crystal  system  theory  remark  result
V_O + NH complex near the a-Al2O3/a-InGa3Zn2O8 interface  0.3 Å into the a-InGa3Zn2O8 from interface 1  HISS  one site in one model; includes a wider rearrangement of the stack; a lower structure may be missing; not checked against measurements  binding energy (positive if bound) relative to a free NH radical (Fermi level at mid-gap of amorphous InGa3Zn2O8) 1.12 eV
an O vacancy with added NH near the interface of amorphous SiO2 on amorphous InGaZnO4  6.4 Å into the amorphous InGaZnO4 from interface 1  hybrid DFT (HSE06)  one site in one model; a nearby site is lower; a lower state of another sort isn't counted; a lower structure may be missing; the passivant doesn't stay bonded at the defect; includes a wider rearrangement of the stack; an unsure charge correction; not checked against measurements  binding energy (positive if bound) relative to a free NH radical (charge +2 before and after) 2.54 eV; binding energy (positive if bound) relative to a free NH radical (Fermi level at the VBM of amorphous InGaZnO4) 6.01 eV; binding energy (positive if bound) relative to a free NH radical (Fermi level at mid-gap of amorphous InGaZnO4) 3.61 eV